ZrFeSr2O6 (space group #225) by r2SCAN+U => average Bader charge of Sr 1.64 e, average Bader charge of Fe 2.00 e, average Bader charge of Zr 2.58 e, average Bader charge of O -1.31 e
CaFe4P12 (space group Im-3) by r2SCAN => crystal density 4.48 g/cc
SnAg2CaF8 (space group #10) by r2SCAN => electron effective mass for density of states calculations 0.57 m_0, effective density of states for electrons at T = 300 K 1.1e+19 cm^-3, CB1–CB2 separation 3.06 eV, m_h* 12 m_0, hole DOS effective mass 17 m_0, effective density of states for holes at T = 300 K 1.8e+21 cm^-3
C8H16N2O6 (space group #14) by r2SCAN+rVV10 => V/N 7.8 Å³/atom